Al on Ga's site next to Li on Ga's site in beta-Ga2O3 (C2/m) (charge -1, spin 1/2, on the Ga site with 4 O at a mean 1.84 Å and the Ga site with 6 O at a mean 2.00 Å, about C1 symmetry, nucleus: Ga with 4 O at 1.83 to 1.86 Å, 4.27 Å from the atom with the most spin) was studied in r2SCAN on HSE06 geometries (remark: the isotropic part lacks core polarization; in a test radical the isotropic part was over 25% off the all-electron value), where its ⁶⁹Ga isotropic hyperfine coupling equals -4.66 MHz and its ⁶⁹Ga anisotropic hyperfine parameter b (A∥ = a + 2b) equals 0.23 MHz.